| Compound | Symmetry | System | Theory | Remark | Result |
|---|---|---|---|---|---|
| diffusion of the pair of substitutional W and a vacancy on Si sites along the (011) twin boundary in MnP-type NiSi | - | - | r2SCAN meta-GGA | not checked against measurements; a path might leave an antisite behind | diffusion barrier along [100] 1.76 eV; diffusion barrier along [01-1] 1.76 eV; minimum migration barrier over directions, relative to the bulk value 0.51 eV; migration barrier in the easiest direction minus the bulk's, plus the segregation energy -0.14 eV |
| zirconium (Zr) | P6<sub>3</sub>/mmc, hexagonal | vacancy-mediated rhenium diffusion, substituting for Zr, as a complex with a vacant Zr site | optB86b-vdW on r2SCAN geometries | not checked against measurements | E<sub>m</sub> in the (001) plane 1.07 eV; upper bound on the barrier to 3D long-range migration, E<sub>m</sub> 1.25 eV; highest transition-state energy among the impurity hops, referenced to the ground-state impurity–vacancy complex 1.07 eV; binding energy of the solute–vacancy pair (positive values mean binding) 0.34 eV |
| zinc-blende ZnS | F-43m | Al migration by the vacancy mechanism, path: the lowest for long-range travel, on Zn's site, paired with a vacancy of Zn, charge -1 | r2SCAN meta-GGA | not checked against measurements | E<sub>mig</sub> 1.50 eV; migration volume (positive if pressure raises the barrier) -4.5 Å^3; rate of change of the diffusion barrier with equibiaxial tensile strain in the (001) plane, lowest value over orientations -26 meV/%; strain derivative of the migration barrier for biaxial strain in the (001) plane (tensile positive), maximum over orientations 105 meV/%; min. dE_m/dε over orientations (uniaxial stress ∥ [110], tensile ε > 0) -14 meV/%; max. dE_m/dε over orientations (uniaxial stress ∥ [110], tensile ε > 0) 64 meV/% |
| RuSi | Pm-3m | Mo migration by the interstitial mechanism | PBEsol on r2SCAN geometries | not checked against measurements; a lower path may be missing | 3D migration barrier 1.27 eV; formation energy of the highest transition state for Mo migration, referenced to bulk Mo 9.06 eV; migration barrier for purely interstitial diffusion, without occupying a host lattice site 0.44 eV |
| WC | P-6m2 | Pt migration by the vacancy mechanism, on C's site, paired with a vacancy of C | optB86b-vdW on r2SCAN geometries | not checked against measurements; an upper bound; activation energies built on it missed their lab check | E<sub>m</sub> in the (001) plane 3.96 eV; upper bound on the barrier to 3D long-range migration, E<sub>m</sub> 4.91 eV; highest transition-state energy among the impurity hops, referenced to the ground-state impurity–vacancy complex 1.80 eV |
| OsAl | Pm-3m, cubic | vacancy-mediated silicon diffusion, substituting for Al, as a complex with a vacant Al site | r2SCAN meta-GGA | not checked against measurements; an upper bound; activation energies built on it missed their lab check | 3D migration barrier 3.89 eV; highest transition-state energy among the impurity hops, referenced to the ground-state impurity–vacancy complex 3.38 eV |
| Ti<sub>2</sub>AlN | P6<sub>3</sub>/mmc, hexagonal | vacancy-mediated lanthanum diffusion, substituting for Al, as a complex with a vacant Al site | r2SCAN meta-GGA | not checked against measurements; activation energies built on it missed their lab check | E<sub>m</sub> in the (001) plane 1.30 eV; highest transition-state energy among the impurity hops, referenced to the ground-state impurity–vacancy complex 1.30 eV |
| α-calcium fluoride | - | silicon diffusing interstitially, path: the lowest for long-range travel, charge 0 | r2SCAN meta-GGA | not checked against measurements | E<sub>mig</sub> 0.37 eV |